Simulation summary

1. bare Pt(111) vs. a-HfO2 (6.7 OH/nm²), initial uptake of MoO2Cl2 after the inhibitor butanethiol (100 Pa; a full layer wherever it stays), precursor supplied at 10 Pa: transition-state theory on r2SCAN+rVV10 (no better than guessing on published processes) (remark: this method missed its lab check on sticking probabilities; first steps on ideal surfaces, not a film's selectivity; one patch of a glass that a learned potential made; the limits are for a further step that takes 1 s or no time; this approach missed its lab check on selectivity; uptake on Pt(111) is rough) lower limit of log10 r_uptake(Pt(111)) − log10 r_uptake(HfO2) at 250 °C -24.0, upper limit of the common logarithm of the uptake rate on Pt(111) divided by that on HfO2, 250 °C -10.1